[r2SCAN+D3(BJ)] Nb2TiSe6 (C2/m, monoclinic): mean interlayer spacing ⟨d⟩ = 6.167 Å
[HSE06+D3] Hf3TiS4Se4 (Pm, monoclinic): mean interlayer spacing ⟨d⟩ = 6.166 Å
[rVV10] VSnPtS6 (Cm, monoclinic): mean interlayer spacing ⟨d⟩ = 5.442 Å
[r2SCAN+rVV10] FeNb2S6 (C2/m, monoclinic): mean interlayer spacing ⟨d⟩ = 5.957 Å
[r2SCAN+D3(BJ)] W2S3Te (C2/m, monoclinic): mean interlayer spacing ⟨d⟩ = 6.504 Å
[r2SCAN+D3(BJ)] HfPtS4 (C2/m, monoclinic): mean interlayer spacing ⟨d⟩ = 5.847 Å
[HSE06+D3] InSe2 (C2/m): mean interlayer spacing ⟨d⟩ = 11.09 Å
[r2SCAN+D3(BJ)] TaSn2S2Se4 (C2/m): mean interlayer spacing ⟨d⟩ = 6.041 Å